DFT results

At the DFT-r2SCAN level, a Zr-for-Ga substitution (ZrGa) in cubic GaAl3P4 (P-43m, #215) (alloy with ordered site occupancies) shows a number of unpaired electrons per defect of charge +1 of 0.0 and a number of unpaired electrons per defect of charge 0 of 1.

At the rev-vdW-DF2 level, MoBr4* → MoBr3* + Br* on I-precovered, Si-terminated Mo3Si(110) (5.9 I/nm²) (surface cell area 1.35 nm²) (remark: this method missed its lab check on clean surfaces' barriers; the clean surface was searched harder than the layer; it binds differently on the clean surface) shows a ΔΔE_TS (covered − clean, each vs. gas phase) of 3.56 eV.

According to PBEsol on r2SCAN+rVV10 geometries, a (111)-oriented BaTiO3/CaTiO3 perovskite superlattice (2/2 superlattice, fully relaxed, space group R3, pseudocubic axes with a ≤ b ≤ c) (remark: this method missed its lab check) has an ε∞,aa of 6.05, an optical dielectric constant along the b axis of 6.05 and an ε∞ (E ∥ c) of 6.05.

At the HISS level, Rh on In's site in zinc-blende InP (F-43m) (net spin 0 μB at charge +2 and 1 μB at charge +1) shows an offset ΔQ of the potential energy curve minima for charge states +2 and +1 of 2.55 amu^½ Å and a maximum ionic displacement between the +2 and +1 charge states of 0.15 Å.

At the DFT-r2SCAN level, Ge on Y's site next to Si on Y's site in cubic Y2O3 (Ia-3) (charge 0, C1 symmetry, local vibrational mode: the highest of 4, mainly a stretch of O-Si) (remark: its lab check passed, but had no case like this) shows a harmonic vibrational wavenumber of 852 cm⁻¹, a harmonic wavenumber for ²⁸Si → ³⁰Si isotopic substitution at the Si atom of the defect of 840 cm⁻¹ and a harmonic vibrational frequency with ¹⁸O substituted for ¹⁶O at an O site 1.65 Å from the defect Si atom of 830 cm⁻¹.

According to HSE06 (partly with r2SCAN force constants) + T-matrix and Boltzmann transport, a Zr-for-Al substitution (ZrAl) in alpha-Al2O3 (defect conc. 1E20/cm³, zero charge, 1 unpaired e⁻, directional avg.) (remark: the same calculation in r2SCAN missed its lab check; leaves out scattering by the defect's spin or reorientation) has a lattice thermal conductivity at 300 K with defect scattering from the mass difference only of 30.6 W/(m·K) and a lattice thermal conductivity κL at 300 K including only the force-constant perturbation of the defect of 29.2 W/(m·K).

According to DFT-HSE06, V_N defect in the interface region of Al2O3 on Al0.25Ga0.75N(0001) (in Al0.25Ga0.75N, 3.5 Å from interface 2 (Al0.25Ga0.75N (000-1), N face, against Al2O3), 4 Ga neighbours) (remark: one site in one model; a metastable level; this method missed its lab check) has a trap energy ET − Ev in Al0.25Ga0.75N band-edge reference, vertical transition 0 → -1 of 4.14 eV, an ionic relaxation energy in charge state -1 after a vertical transition from charge state 0 of 0.82 eV, a trap energy ET − Ev in Al0.25Ga0.75N band-edge reference, vertical transition -1 → 0 of 2.47 eV, an ionic relaxation energy in charge state 0 after a vertical transition from charge state -1 of 0.84 eV and a total mass-weighted displacement, 0/-1 of 2.9 amu^½ Å.

At the HSE06 on r2SCAN geometries level, an O atom (bonded to 3 Ga; 3.59 Å from the defect) at interstitial H (charge -1; as a hydroxyl; nearest metals Ga at 2.4 Å, Zn at 2.6 Å, In at 3.0 Å, Ga at 3.1 Å and Ga at 3.5 Å) in non-crystalline In–Ga–Zn oxide with [In]:[Ga]:[Zn] = 1:2:1 (remark: such values missed their lab check; a learned potential made the glass; it may ionize in a larger cell; metals trap two of the electrons, and in HSE06 such forms are almost never as stable as charge +1) shows a ¹⁷O C_Q of 4.61 MHz.

At the DFT-HSE06 level, O_i close to the Ge(001)–HfO2 boundary (5.9 Å into the amorphous HfO2 from interface 1, the upper (001) face of Ge against HfO2, bonded to 3 Hf + 1 O at charge 0, bonded to 3 Hf at charge -2) (remark: one site in one model; one charge is only metastable; this method missed its lab check; includes rebonding) shows a total mass-weighted displacement, 0/-1 of 20.3 amu^½ Å.

At the PBEsol on HSE06 geometries level, a Li–Ca defect pair (Li_i–Ca_Ga) in beta-Ga2O3 (C2/m, #12) (charge +1, spin 1/2, on the Ga site with 6 O at a mean 2.00 Å, about C1 symmetry, nucleus: Ga with 6 O at 1.94 to 2.07 Å, 2.07 Å from the atom with the most spin) shows an e²qQ/h for ⁶⁹Ga of 11.4 MHz and an integrated spin magnetization in the atom's Voronoi volume of -0.004 electrons.

According to DFT-HSE06, a Si vacancy near the interface of Al2O3 on 4H-SiC(0001) (3.3 Å into the 4H-SiC from interface 1, the Si face, (0001), of 4H-SiC against Al2O3, at a site bonded to 4 C) (remark: one site in one model; the defect moves or rebonds away from this site; this method missed its lab check) has an E_opt(+2 → +1) above EV of 4H-SiC of 1.81 eV, an ionic relaxation energy in charge state +1 after a vertical transition from charge state +2 of 0.43 eV, an E_opt(+1 → +2) above EV of 4H-SiC of 0.94 eV, an ionic relaxation energy in charge state +2 after a vertical transition from charge state +1 of 0.45 eV and a total mass-weighted displacement, +2/+1 of 1.1 amu^½ Å.

At the r2SCAN+rVV10 level, the reaction B-N + HBr → B-Br + H-N of one molecule with one B-N bond in a-BN (sp²) (reacting bond 1.48 Å, picked for a low product, attacked B CN(N) = 3, leaving N CN(B) = 3, angles to the bond 102°/143°, in the product) (remark: the glass is a bond-switching model; other bonds change too; the molecule splits at another bond first) shows a B···N separation of the attacked centre and the leaving atom of 3.38 Å, a r(B_attacked–Br_molecule) of 1.94 Å, a r(Br_mol···H_transferred) of 3.65 Å and a separation between the departing nitrogen and the hydrogen being transferred of 1.01 Å.

According to LAK on r2SCAN+rVV10 geometries, 2H-phase MoS2 (P63/mmc) with 3.12% Ta-for-Mo substitution (dopant concentration 5.8×10²⁰ cm⁻³) (layered crystal in bulk form, neutral dopant superlattice, r2SCAN+rVV10 cell parameters of the undoped host, SOC excluded) (remark: the same calculation in HSE06 missed its lab check) has a calculated shift in bandgap energy from the undoped to the doped crystal (host-like band edges) of -0.038 eV.

At the r2SCAN+rVV10 level, a surface Pt atom (bonded to H and 9 Pt, and to C of the adsorbate; 0.2 Å above the adsorbate-free surface's top heavy atom) beside reacted dicobalt hexacarbonyl tert-butylacetylene (split into C12H9Co2O6 (on Pt) and H (on Pt)) on bare Pt(111) (coverage 0.94 per nm²) (remark: other products may be lower) shows a Pt–H bond length of 1.92 Å, a minimum Pt–Pt bond length of 2.71 Å, a longest Pt–Pt bond length of 2.97 Å and a Pt(surface)-C(adsorbate) bond distance of 2.15 Å.

At the DFT-r2SCAN level, an O vacancy with added F near the interface of monoclinic HfO2(001) on amorphous SiO2 (0.2 Å into the monoclinic HfO2 from interface 1) (remark: one site in one model; the defect moves or rebonds away from this site; includes a wider rearrangement of the stack; its depth differs with its charge; not checked against measurements) shows a dissociation energy for release of a free F atom, defect charge q = +1 in both initial and final states of 7.23 eV, a dissociation energy for release of a free F atom, defect charge q = -1 in both initial and final states of 6.42 eV, a binding energy (positive if bound) relative to a free F atom (Fermi level at the VBM of monoclinic HfO2) of 2.43 eV, a binding energy (positive if bound) relative to a free F atom (Fermi level at mid-gap of monoclinic HfO2) of 4.72 eV and a binding energy (positive if bound) relative to a free F atom (Fermi level at the CBM of monoclinic HfO2) of 6.42 eV.

According to DFT-HSE06, Ge_Al point defect close to the interface of amorphous Al2O3 on amorphous InGaZnO4 (0.5 Å deep in the a-Al2O3 layer measured from interface 2, bonded to 4 O) (remark: one site in one model; shallow levels aren't counted) has a Fermi-level-independent charge state in the band gap of amorphous InGaZnO4 of 1 e.

According to RPBE on r2SCAN geometries, substitutional Co solute on the Ta site at a coherent (112) twin boundary in cubic Ta (Im-3m, #229) (after in-plane rigid-body translation from the ideal configuration) (remark: not checked against measurements; this method finds another magnetic state) has an E_seg at the site nearest the fault plane, negative for binding of 0.071 eV and a minimum segregation energy among sites near the fault, negative if attractive of 0.022 eV.

At the PBEsol on r2SCAN+rVV10 geometries level, a self-standing CeO2(111) film of 5 cationic layers derived from the bulk Fm-3m fluorite structure (+2% equibiaxial strain, adsorbate-free) (remark: not checked against measurements) shows an E_surf (mean of both faces, relative to the equally strained crystal) of 0.9 J/m², an energy relative to the bulk cubic (fluorite, Fm-3m) phase without strain of 342.0 meV per cation, an energy of the equally strained crystal that it was cut from relative to the bulk cubic (fluorite, Fm-3m) phase without strain of 32.9 meV per cation and an absolute electrostatic potential energy difference between the vacuum regions on either side of the slab of 0.00 eV.

According to DFT-HSE06, an Ir-for-Li substitution (IrLi) in trigonal LiNbO3 (remark: spin-orbit coupling matters here, and is left out; less sure for a partly filled d or f shell; the host's gap is unsure) has a (4+/5+) level relative to the valence band maximum of 1.21 eV, a (4+/5+) level's depth below the conduction band minimum of 3.92 eV, a (3+/4+) level relative to the valence band maximum of 1.81 eV, a (3+/4+) level's depth below the conduction band minimum of 3.32 eV, a (2+/3+) level relative to the valence band maximum of 2.26 eV and a (2+/3+) level's depth below the conduction band minimum of 2.87 eV.

According to DFT-HSE06, a N-for-O substitution (NO) in HfZrO4 (Pc, #7) (O position, neighbour shell 2 Hf + 2 Zr averaging 2.19 Å, spin moment 1 μB at q = 0, 0 μB at q = -1, metastable at q = 0) (remark: one charge is never the lowest (negative U); such energies were too low in their lab check) has a vertical emission energy for radiative electron capture at charge state 0 of 2.83 eV and a vertical absorption energy for exciting an electron from the defect at charge -1 to the conduction band of 5.23 eV.

At the r2SCAN+rVV10 level, a free-standing (101) film of 6 cation layers cut from tetragonal (P42/nmc) Hf0.5Zr0.5O2 (indexed on a 3.6 × 3.6 × 5.2 Å cell, Hf and Zr in alternate planes, bare, doped with 1 Ca for Hf and 1 O vacancy per 45 Å² cell, dopants in the outermost cation layer) (remark: not checked against measurements; the doped film is only metastable; the k-mesh can miss a band edge) shows an ionization energy of the surface near the dopants of 6.49 eV, an IP (far surface) of 6.99 eV, an electron affinity of the surface near the dopants of 2.26 eV, an electron affinity χ on the far side of the film of 2.76 eV and a calculated Eg (counting any surface states) of 4.2 eV.

At the TASK level, V_N near the interfaces of SiO2 on polar-terminated Al0.25Ga0.75N (0.7 Å into the Al0.25Ga0.75N from interface 2, the N face, (000-1), of Al0.25Ga0.75N against SiO2, at a site bonded to 1 Al + 2 Ga + 1 Si) (remark: one site in one model; the defect moves or rebonds away from this site; includes a wider rearrangement of the stack; its rebonding leaves an atom further out short of a bond; the same calculation in HSE06 missed its lab check) shows a spacing of the (q/q−1) and (q+1/q) charge transition levels, U_eff = ε(q/q−1) − ε(q+1/q), at q = +2 of -1.41 eV and a spacing of the (q/q−1) and (q+1/q) charge transition levels, U_eff = ε(q/q−1) − ε(q+1/q), at q = +1 of 2.80 eV.

At the r2SCAN+rVV10 on rescaled rev-vdW-DF2 geometries level, a subsurface C interstitial in Ti5Si3(0001) (Si/Ti termination) (most stable subsurface site within 2.15 Å of the surface, 2.1 C per nm²) (remark: the same calculation in rev-vdW-DF2 missed its lab check on pure metals; the slab may have a lower magnetic state) shows an energy change on absorbing C from CH4(g) and releasing 2 H2(g) (negative if energetically favourable) of -1.34 eV and a relative energy (on-surface carbon taken as zero) of -2.36 eV.

According to DFT-HSE06, B on Al's site next to interstitial N in wurtzite AlN (P63mc) (charge +2, spin 1/2, about Cs symmetry, nucleus: B with 3 N at 1.45 to 1.47 Å, part of the defect, 1.45 Å from the atom with the most spin) has a ¹¹B nuclear quadrupole coupling eQV_zz/h of 4.30 MHz, an asymmetry parameter η of 0.36, an integrated spin magnetization in the atom's Voronoi volume of -0.010 electrons, a l = 0 projected spin population in the atom's PAW sphere of -0.005 electrons and a p-projected spin magnetization within the atom's PAW sphere of -0.013 electrons.